| Crystal | Method | Heat of formation [eV atom⁻¹] | experiment |
|---|---|---|---|
| alpha-germanium(IV) nitride | PBEsol | -0.16 | Ge3N4 (phase not stated): formation enthalpy -68.2 kJ/mol (298 K) |